Computed values

TaCu(112̄0) surface (R3̄m), 9.7 Å slab by DFT-PBEsol -> surface energy 2.2 J/m2
Ta₂Nb₂SSe₇ (Cm), 2D sheet, thickness 1 layer by DFT-PBEsol -> density of states within about 0.2 eV of the Fermi level 0.568 states/eV per atom
TiCoNiAl(110) surface (P4mm), 8.3 Å slab by DFT-PBE -> density of states within about 0.2 eV of the Fermi level 0.728 states/eV per atom
tetrataenite (FeNi) by revPBE -> density of states within about 0.4 eV of the Fermi level 0.748 states/eV per atom, spin polarisation near the Fermi level -51.48 %, largest spin moment on one atom 2.733 μB [experiment: Fe0.5Ni0.5 (alloy, Fm-3m): ordered moment 2.6 μB (for Fe, neutron diffraction and magnetometry)]